scalar-relativistic MP2 predicts that an isolated neutral Cu–Ta atom pair (b = 0 trajectory on the lowest electronic state found, as a function of relative translational energy) (remark: not checked against measurements; lacks spin-orbit coupling, which matters here) has a distance of closest approach (at 1 eV) of 1.843 Å, a distance of closest approach (at 3 eV) of 1.726 Å and a distance of closest approach (at 10 eV) of 1.524 Å.

scalar-relativistic Hartree-Fock gives an isolated pair of neutral Al and Pb atoms (lowest electronic state found, head-on collision, by centre-of-mass energy) (remark: not checked against measurements) a distance of closest approach (at 300 eV) of 0.829 Å, a distance of closest approach (at 1000 eV) of 0.580 Å and a distance of closest approach (at 3000 eV) of 0.4023 Å.

scalar-relativistic ωB97M-V gives an isolated pair of neutral O and S atoms (lowest electronic state found, head-on collision, by centre-of-mass energy) (remark: not checked against measurements) a distance of closest approach (at 1000 eV) of 0.3301 Å and a distance of closest approach (at 3000 eV) of 0.1997 Å.

scalar-relativistic ωB97M-V predicts that an isolated neutral Ne–Pb atom pair (b = 0 trajectory on the lowest electronic state found, as a function of relative translational energy) (remark: not checked against measurements) has a distance of closest approach (at 300 eV) of 0.770 Å, a distance of closest approach (at 1000 eV) of 0.540 Å and a distance of closest approach (at 3000 eV) of 0.3688 Å.

scalar-relativistic PBE0 gives an isolated neutral Li–Ta atom pair (b = 0 trajectory on the lowest electronic state found, as a function of relative translational energy) (remark: not checked against measurements; lacks spin-orbit coupling, which matters here) a distance of closest approach (at 1 eV) of 1.810 Å, a distance of closest approach (at 3 eV) of 1.595 Å, a distance of closest approach (at 10 eV) of 1.248 Å, a distance of closest approach (at 30 eV) of 0.999 Å and a distance of closest approach (at 100 eV) of 0.741 Å.

scalar-relativistic MP2 gives an isolated pair of neutral F and Cu atoms (lowest electronic state found, head-on collision, by centre-of-mass energy) (remark: not checked against measurements) a distance of closest approach (at 1000 eV) of 0.3987 Å and a distance of closest approach (at 3000 eV) of 0.2562 Å.

scalar-relativistic CCSD(T) predicts that an isolated neutral F–Br atom pair (b = 0 trajectory on the lowest electronic state found, as a function of relative translational energy) (remark: not checked against measurements) has a distance of closest approach (at 1 eV) of 1.393 Å, a distance of closest approach (at 3 eV) of 1.333 Å, a distance of closest approach (at 10 eV) of 1.210 Å, a distance of closest approach (at 30 eV) of 1.050 Å, a distance of closest approach (at 100 eV) of 0.846 Å and a distance of closest approach (at 300 eV) of 0.644 Å.

scalar-relativistic LDA predicts that an isolated neutral Lu–Au atom pair (b = 0 trajectory on the lowest electronic state found, as a function of relative translational energy) (remark: not checked against measurements) has a distance of closest approach (at 1000 eV) of 0.763 Å and a distance of closest approach (at 3000 eV) of 0.580 Å.

scalar-relativistic CCSD(T) predicts that an isolated neutral Ga–Tl atom pair (b = 0 trajectory on the lowest electronic state found, as a function of relative translational energy) (remark: not checked against measurements; lacks spin-orbit coupling, which matters here) has a distance of closest approach (at 1 eV) of 2.043 Å, a distance of closest approach (at 3 eV) of 1.899 Å, a distance of closest approach (at 10 eV) of 1.672 Å, a distance of closest approach (at 30 eV) of 1.431 Å and a distance of closest approach (at 100 eV) of 1.163 Å.

scalar-relativistic PBE0 gives an isolated pair of neutral Co and Ta atoms (lowest electronic state found, head-on collision, by centre-of-mass energy) (remark: not checked against measurements) a distance of closest approach (at 300 eV) of 0.841 Å, a distance of closest approach (at 1000 eV) of 0.639 Å and a distance of closest approach (at 3000 eV) of 0.4647 Å.

scalar-relativistic MP2 predicts that an isolated pair of neutral Nb and Tc atoms (lowest electronic state found, head-on collision, by centre-of-mass energy) (remark: not checked against measurements; less sure, as one determinant describes the pair poorly) has a distance of closest approach (at 30 eV) of 1.297 Å and a distance of closest approach (at 100 eV) of 1.102 Å.

scalar-relativistic LDA gives an isolated pair of neutral Be and In atoms (lowest electronic state found, head-on collision, by centre-of-mass energy) (remark: not checked against measurements) a distance of closest approach (at 1000 eV) of 0.3653 Å and a distance of closest approach (at 3000 eV) of 0.2277 Å.